First-principles data

Formula & Symmetry & Theory & Result \\
\hline
Y4ZnAl3 & P4/mmm & SG4 & single-crystal elastic constant C33 79.28 GPa; single-crystal elastic constant C44 68.29 GPa; Poisson's ratio (Voigt–Reuss–Hill average) 0.277 \\
YRuIrSi2 & I-4m2 & HSE06 & single-crystal elastic constant C33 290.1 GPa; single-crystal elastic constant C44 102.6 GPa; Poisson's ratio (Voigt–Reuss–Hill average) 0.238 \\
Ga7As5Sb2 & R3m & PBEsol & single-crystal elastic constant C33 127.3 GPa; single-crystal elastic constant C44 33.62 GPa; Poisson's ratio (Voigt–Reuss–Hill average) 0.255; empirically estimated Vickers hardness 5.512 GPa \\
Ta4Cu3 & P6/mmm & r2SCAN & single-crystal elastic constant C33 397.3 GPa; single-crystal elastic constant C44 78.89 GPa; Poisson's ratio (Voigt–Reuss–Hill average) 0.296; longitudinal wave speed c_L in a polycrystal 4.767 km/s; speed of sound (shear waves, polycrystal) 2.564 km/s; Debye temperature derived from elastic moduli 344.6 K \\
ScFeSi & I4/mmm & PBEsol & single-crystal elastic constant C33 193.5 GPa; single-crystal elastic constant C44 49.38 GPa; Poisson's ratio (Voigt–Reuss–Hill average) 0.251; longitudinal wave speed c_L in a polycrystal 6.769 km/s; speed of sound (shear waves, polycrystal) 3.905 km/s; Debye temperature derived from elastic moduli 522.0 K \\
Ti7Co6 & R-3m & PBEsol & single-crystal elastic constant C33 274.5 GPa; single-crystal elastic constant C44 39.50 GPa; Poisson's ratio (Voigt–Reuss–Hill average) 0.336; longitudinal wave speed c_L in a polycrystal 6.351 km/s; speed of sound (shear waves, polycrystal) 3.155 km/s; Debye temperature derived from elastic moduli 449.4 K \\
ordered Ta1.5Nb0.5Mn & P4/mmm & PBEsol & single-crystal elastic constant C33 325.4 GPa; single-crystal elastic constant C44 81.69 GPa; Poisson's ratio (Voigt–Reuss–Hill average) 0.339; longitudinal wave speed c_L in a polycrystal 5.009 km/s; speed of sound (shear waves, polycrystal) 2.471 km/s; Debye temperature derived from elastic moduli 333.9 K \\
RhPt4Cu7 & P-3m1 & HSEsol & single-crystal elastic constant C33 317.7 GPa; single-crystal elastic constant C44 57.59 GPa; Poisson's ratio (Voigt–Reuss–Hill average) 0.325 \\
TiNbO4 & I41md & PBEsol & single-crystal elastic constant C33 422.1 GPa; single-crystal elastic constant C44 88.32 GPa; Poisson's ratio (Voigt–Reuss–Hill average) 0.321; longitudinal wave speed c_L in a polycrystal 8.320 km/s; speed of sound (shear waves, polycrystal) 4.276 km/s; Debye temperature derived from elastic moduli 640.2 K \\
Ta3Au2 & I4/mmm & PBEsol & single-crystal elastic constant C33 314.0 GPa; single-crystal elastic constant C44 94.32 GPa; Poisson's ratio (Voigt–Reuss–Hill average) 0.340; longitudinal wave speed c_L in a polycrystal 4.208 km/s; speed of sound (shear waves, polycrystal) 2.074 km/s; Debye temperature derived from elastic moduli 268.4 K \\
Sc3In3TiSe8 & R-3m & PBEsol & single-crystal elastic constant C33 69.40 GPa; single-crystal elastic constant C44 29.58 GPa; Poisson's ratio (Voigt–Reuss–Hill average) 0.218 \\
Nb6Cu7 & R-3m & PBEsol & single-crystal elastic constant C33 317.0 GPa; single-crystal elastic constant C44 75.69 GPa; Poisson's ratio (Voigt–Reuss–Hill average) 0.319; longitudinal wave speed c_L in a polycrystal 5.641 km/s; speed of sound (shear waves, polycrystal) 2.909 km/s; Debye temperature derived from elastic moduli 401.4 K \\
MgCu2Zn4 & R-3m & PBEsol & single-crystal elastic constant C33 105.0 GPa; single-crystal elastic constant C44 21.12 GPa; Poisson's ratio (Voigt–Reuss–Hill average) 0.360; longitudinal wave speed c_L in a polycrystal 4.027 km/s; speed of sound (shear waves, polycrystal) 1.882 km/s; Debye temperature derived from elastic moduli 263.7 K \\
ordered Hf2.5Ti0.5Rh2 & P4/mmm & PBEsol & single-crystal elastic constant C33 241.1 GPa; single-crystal elastic constant C44 61.79 GPa; Poisson's ratio (Voigt–Reuss–Hill average) 0.359; longitudinal wave speed c_L in a polycrystal 4.327 km/s; speed of sound (shear waves, polycrystal) 2.029 km/s; Debye temperature derived from elastic moduli 263.3 K \\
TaMo3C2N2 & P-6m2 & PBEsol & single-crystal elastic constant C33 859.0 GPa; single-crystal elastic constant C44 282.0 GPa; Poisson's ratio (Voigt–Reuss–Hill average) 0.205; longitudinal wave speed c_L in a polycrystal 8.292 km/s; speed of sound (shear waves, polycrystal) 5.051 km/s; Debye temperature derived from elastic moduli 765.2 K \\
ZrCo6Si6 & P6/mmm & PBEsol & single-crystal elastic constant C33 516.9 GPa; single-crystal elastic constant C44 127.2 GPa; Poisson's ratio (Voigt–Reuss–Hill average) 0.238; longitudinal wave speed c_L in a polycrystal 7.799 km/s; speed of sound (shear waves, polycrystal) 4.571 km/s; Debye temperature derived from elastic moduli 664.5 K \\